Simulation summary

Σ3 (110) twist grain boundary in Cu with C at interstitial site 1 | r2SCAN | energy of segregation per defect -0.597 eV | grain boundary formation energy 0.469 J/m^2 | volume expansion per unit boundary area 0.361 Å | grain boundary specific resistivity 0.5075 fΩ m²
+6%-strained osmium (0001) surface with adsorbed O atoms | PET-MAD (a learned potential) | adsorption energy of atomic oxygen at 1/4 monolayer coverage -4.01 eV | O adsorption energy (θ = 1/4 → 1/2 ML) -3.43 eV | differential adsorption energy of oxygen on going from 1/2 to 1 monolayer -2.78 eV | perpendicular stretch frequency ν_⊥ of O adatoms at 1/4 ML 463 cm^-1
B_Si at the a-Ti0.50Si0.50/Si contact (sample 10, plane 1, site 1, neighbours: 1 Ti, 4 Si) | r2SCAN (our DFT code, on VASP's structure) | segregation energy ΔE_seg vs. bulk -0.564 eV | change in electron barrier height (ΔΦ_B,n) 0.154 eV
+1%-strained molybdenum (110) surface with adsorbed O atoms | the mean of r2SCAN and BEEF-vdW | adsorption energy of atomic oxygen at 1/4 monolayer coverage -4.29 eV | O adsorption energy (θ = 1/4 → 1/2 ML) -3.99 eV | differential adsorption energy of oxygen on going from 1/2 to 1 monolayer -3.46 eV | adsorption-induced work-function shift ΔΦ at θ = 1/4 ML 0.03 eV | perpendicular stretch frequency ν_⊥ of O adatoms at 1/4 ML 474 cm^-1 | ΔE for exchanging the top two layers in the presence of oxygen 0.00 eV/atom
Al for Ge in plane 5 (site 3, with 1 Ge and 3 Si as neighbours) at a contact of amorphous Ti0.50(Si,Ge)0.50 on Si0.5Ge0.5, sample 4 | r2SCAN | dopant-induced volume change -1.16 Å3 | post-dopant-removal residual energy 0.0016 eV | size of the volume change retained after the dopant is taken out 1.1 Å3
Sb for Si in plane 3 (site 1, with 4 Si as neighbours) at a contact of amorphous Ni0.50Si0.50 on Si, sample 3 | HSE06 (VASP, unrelaxed) | segregation energy ΔE_seg vs. bulk -0.671 eV | change in electron barrier height (ΔΦ_B,n) -1.04 eV
S substituting for Si at site 18 (7 Ti and 2 Ge neighbors) in the film of an amorphous Ti0.50(Si,Ge)0.50 contact to Si0.5Ge0.5 (wide sample 4) | a tunnelling model on r2SCAN (VASP, relaxed) | log10(contact resistivity in ohm-cm²) -9.04
(20-23) grain boundary in Ru with interstitial O at sites 1 and 3 and substitutional O at the loose site | r2SCAN | energy of segregation per defect -1.74 eV | grain boundary formation energy -1.01 J/m^2 | volume expansion per unit boundary area 1.08 Å
Ga impurity occupying Si site 5 in the amorphous Ti0.50Si0.50 contact film on Si (sample 6, neighbouring atoms: 6 Ti and 2 Si) | PET-MAD (a learned potential, unrelaxed) | segregation energy ΔE_seg vs. bulk 0.233 eV
C for Ge in the film (site 24, with 7 Ti as neighbours) at a contact of amorphous Ti0.50(Si,Ge)0.50 on Si0.5Ge0.5, wide sample 6 | HSE06+SOC | segregation energy ΔE_seg vs. bulk -0.568 eV | change in electron barrier height (ΔΦ_B,n) -0.0733 eV
oxygen on a monolayer of Ir on Pd on Cu(111) at +5.4% strain | PET-MAD (a learned potential) | adsorption energy of atomic oxygen at 1/4 monolayer coverage -3.53 eV | O adsorption energy (θ = 1/4 → 1/2 ML) -2.64 eV | differential adsorption energy of oxygen on going from 1/2 to 1 monolayer -0.793 eV | perpendicular stretch frequency ν_⊥ of O adatoms at 1/4 ML 564 cm^-1
Cu Σ13(320) GB + S_Cu (open site) | r2SCAN | energy of segregation per defect -0.92 eV | volume expansion per unit boundary area 1.10 Å | grain boundary specific resistivity 0.7347 fΩ m²